Calculated properties

AlCr₃S₆ [Imm2, no. 44]
functional: DFT (r2SCAN)
remark: the magnetic order is undecided
largest atomic moment: 2.74 μB
magnetisation: 0.19 T
lead of parallel spins over the best other order: -4 meV per magnetic atom

beryllium silicon nitride [Pm, no. 6]
functional: hybrid DFT (HSE06)
net magnetic moment: 0.00 μB per atom

Mg₆Ti₈Nb₄N₁₇ [I4₁/a, no. 88], treated as non-magnetic
functional: DFT (r2SCAN)
formation energy: -1.50 eV per atom

BaCr2As2 [I4/mmm]
functional: DFT (r2SCAN)
net magnetic moment: 0.00 μB per atom